| formula | case | functional | remark | initial-state Zn 1s binding-energy shift (relative to its element's mean in the defect-free film) [eV] | initial-state Zn 1s binding-energy shift (relative to the same atom without the defect) [eV] |
|---|---|---|---|---|---|
| glassy InGaZnO4 | Zn atom (bonded to 4 O; 3.07 Å from the defect) at interstitial H (charge -1; as a hydroxyl; nearest metals Ga at 2.4 Å, Ga at 2.4 Å, Zn at 2.6 Å, Zn at 3.1 Å and Zn at 3.1 Å) | r2SCAN | not checked against measurements; a learned potential made the glass; metals trap two of the electrons, and in HSE06 such forms are almost never as stable as charge +1; includes a lasting rearrangement of the glass; without the cell's charged background, about 0.2 eV higher per unit of positive charge; with the core hole its sign may differ | 0.16 | 0.14 |